fcc Cu Σ3(111)[1-10] symmetrical tilt grain boundary with Pt solute (replacing Cu at the grain-boundary plane, solute density 1/0.66 nm⁻²) was studied in r2SCAN (remark: this method missed its lab check), where its solute binding energy relative to a substitutional site in bulk Cu, negative if bound equals 0.02 eV.